First-principles data

Compound & Symmetry & System & Functional & Result \\
\hline
cubic HfMn₄Zr & F4̄3m, cubic & +1% uniaxial strain along [110] & AM05 & D(E) averaged from about 0.2 eV below to about 0.2 eV above EF 1.097 states/eV per atom; spin polarization P close to the Fermi level 37.06 %; maximum local spin moment 0.868 μB \\
tetragonal AgCScY₂ & P4/mmm, tetragonal & - & LDA & D(E) averaged from about 0.2 eV below to about 0.2 eV above EF 1.094 states/eV per atom \\
cubic AgCu & Pm3̄m, cubic & - & r2SCAN & D(E) averaged from about 0.2 eV below to about 0.2 eV above EF 0.278 states/eV per atom; Fermi-surface average of vF 13.07 10⁵ m/s \\
trigonal AgPdS₄V₂ & P3̄m1, trigonal & - & PBEsol & D(E) averaged from about 0.2 eV below to about 0.2 eV above EF 0.374 states/eV per atom; polycrystalline shear modulus in the Voigt-Reuss-Hill approximation 49.99 GPa; polycrystalline Young's modulus (Hill) 131.2 GPa; C11 177.6 GPa; C12 50.28 GPa; C13 67.00 GPa \\